Computed values

U₃MnSb₅ (P6₃/mcm) | r²SCAN | average Bader charge of U: 1.40 e | average Bader charge of Mn: 0.74 e | average Bader charge of Sb: -0.99 e